Calculated properties

rVV10 gives monoclinic titanium trichloride in C2/c, #15 (remark: doubtful: the average over energy may be far from the value at the Fermi level itself, and can even change the other way) a spin polarisation near the Fermi level of 86.98 %. r2SCAN meta-GGA predicts that Fe substituting for Co in cubic Co1 F6 Mg1 Tl2 in Fm-3m, #225 (1 of 4 replaced) has a lattice constant a of 8.212 Å, a mean distance from the doped site to its 6 nearest neighbours of 2.065 Å and a change in volume per atom of 0.538 %. N12 predicts that a neutral Zn vacancy defect (next to 1 Pt and 2 Zn) in monoclinic La3 Pt2 Zn4 in C2/m, #12 (27-atom simulation cell) has a density of states within about 0.4 eV of the Fermi level of 0.837 states/eV per atom. BLYP predicts that tetragonal Al10 Cu1 Pt1 W4 in I4/mmm, #139 (remark: doubtful: it includes the strain energy of another functional's geometry) has an energy of formation of -0.14 eV per atom. r2SCAN meta-GGA predicts that tetragonal Al2 Cr1 Ir2 Mg1 Ti2 in P-4m2, #115 has a density of states within about 0.4 eV of the Fermi level of 0.309 states/eV per atom, a spin polarisation near the Fermi level of 46.10 % and a largest spin moment on one atom of 3.017 μB. DFT (PBEsol) gives the (100) surface plane of tetragonal Ag1 Ba1 Na1 Se4 Sn1 in I-4, #82 (14.8 Å thin film) an electron affinity of 4.25 eV. HISS gives the (11-20) surface plane of rhombohedral Au2 Ge1 Sb1 in R-3m, #166 (5.9 Å thin film) a density of states within about 0.2 eV of the Fermi level of 0.461 states/eV per atom. DFT (PBEsol) predicts that the (100) surface plane of tetragonal Au3 Ni4 in I4/mmm, #139 (4.1 Å thin film) has a surface energy of 1.81 J/m². DFT (PBEsol) predicts that Au substituting for Hg in HgGa2S2Se2 in C2 (1 in 5) (remark: doubtful: the moment doesn't fit the electron count, so bands are partly filled on this k-mesh) has a net spin moment of the cell of 0.554 μB and a largest spin moment on one atom of 0.118 μB. HSE06 hybrid DFT gives the (110) surface plane of tetragonal Co1 Fe3 Ni1 in P4mm, #99 (5.2 Å thin film) a density of states within about 0.2 eV of the Fermi level of 0.241 states/eV per atom, a spin polarisation near the Fermi level of -23.81 % and a largest spin moment on one atom of 3.381 μB. rev-vdW-DF2 predicts that Al substituting for Si in tetragonal Ba1 Ir4 Si4 in I4/m, #87 (1 of 12 replaced) has a density of states within about 0.4 eV of the Fermi level of 0.287 states/eV per atom. r²SCAN+D3(BJ)-ATM predicts that tetragonal Ag2 B1 Ga1 O4 in I-4, #82 has a theoretical widest gap near the Fermi level of 0.914 eV and a theoretical gap between filled and empty levels of 0.914 eV. PBEsol+DMFT gives cubic Ni1 O6 Os1 Tl2 in Fm-3m, #225 (remark: not the ground state) a largest lasting moment of a d shell in the paramagnet of 1.863 μB and a largest instantaneous moment of a d shell of 1.911 μB. DFT (PBEsol) gives Fe substituting for V (site 2 of 4) in ZrNb3V8 in P3m1 (1 in 24) a substitution energy of -0.91 eV. r²SCAN+D3(BJ)-ATM gives neutral antisite As on the Sb sublattice (site 1 of 3) in orthorhombic As3 Ga5 In1 Sb3 in Pmm2, #25 (pure-element reservoirs, 24-atom supercell) a defect formation energy of -0.48 eV. DFT (PBEsol) predicts that the neutral H interstitial in monoclinic potassium tetraiodoaurate in P2_1/c, #14 (pure-element reservoirs, 24-atom supercell) has a defect formation energy of 0.47 eV. r²SCAN+D3(BJ) predicts that monoclinic S1 Se1 Zr1 in P2/m, #10 has a lattice constant a of 6.044 Å, a lattice constant b of 3.728 Å and a lattice constant c of 6.448 Å. HSE06+D3 gives a free-standing 2D crystal of trigonal C1 I2 Y2 in P-3m1, #164 (3-layer stack) an ionization potential of 5.61 eV. DFT (PBEsol) gives the (001) surface plane of tetragonal Mn1 Sb1 Ti1 in P4/nmm, #129 (18.1 Å thin film) a surface energy of 0.68 J/m². DFT (PBEsol) gives neutral antisite Sn on the Te sublattice in monoclinic ordered Sn0.5Ge0.5Se0.5Te0.5 in Pm, #6 (pure-element reservoirs, 32-atom supercell) a defect formation energy of 1.19 eV. DFT (PBEsol) predicts that a neutral Bi vacancy (site 1 of 2) in Ca8AuBi5 in I-4 (28-atom cell) has a theoretical widest gap near the Fermi level of 0.468 eV and a theoretical gap between filled and empty levels of 0.000 eV. DFT (PBEsol) gives hexagonal Al3 Cu2 Ni1 Zr3 in P-62m, #189 a density of states within about 0.2 eV of the Fermi level of 0.524 states/eV per atom, a shear modulus (Hill average) of 76.86 GPa, a Young's modulus (Hill average) of 194.4 GPa, an elastic constant C11 of 223.5 GPa, an elastic constant C12 of 85.10 GPa and an elastic constant C13 of 106.6 GPa. HSE03 gives tetragonal Ca1 O4 Pt2 in P4_2/mmc, #131 a density of states within about 0.4 eV of the Fermi level of 0.498 states/eV per atom. MACE-MPA-0 (machine-learned potential) gives neutral antisite Al on the Co sublattice (next to 8 Co and 4 Nb) in tetragonal Al1 Co5 Nb1 Ti1 in P4/mmm, #123 (pure-element reservoirs, 32-atom supercell) a defect formation energy of -1.04 eV. r2SCAN meta-GGA gives MgZr2In in I4/mmm an energy of formation of -0.24 eV per atom. r2SCAN meta-GGA gives C substituting for N (next to 1 Ge and 3 Sc) in tetragonal Ge1 N8 Sc6 Zn1 in P-42m, #111 (1 of 16 replaced) a net spin moment of the cell of 1 μB and a largest spin moment on one atom of 0.495 μB. r2SCAN meta-GGA gives the (11-20) surface of Ti2In2N in R-3m (6.2 Å film) a density of states within about 0.2 eV of the Fermi level of 0.563 states/eV per atom. HSE06 hybrid DFT gives the (110) surface plane of orthorhombic Co2 Fe3 Ni1 Pt4 in Pmm2, #25 (8.6 Å thin film) a theoretical band gap of 0.00 eV. HSE06 hybrid DFT gives S substituting for Se (site 4 of 4) in orthorhombic Re1 Se8 W3 in Imm2, #44 (1 of 16 replaced) a density of states within about 0.4 eV of the Fermi level of 0.118 states/eV per atom. DFT (PBEsol) predicts that monoclinic Cu1 Hf4 Pt1 in P2/m, #10 has a density of states within about 0.4 eV of the Fermi level of 0.638 states/eV per atom. HSE06 hybrid DFT predicts that rhombohedral As2 Ca1 O8 Sr2 in R-3m, #166 has a theoretical band gap of 6.03 eV. PET-OMAD-S (machine-learned potential) gives monoclinic Cu2 Pd7 in C2/m, #12 a volume of 13.9 Å³ per atom.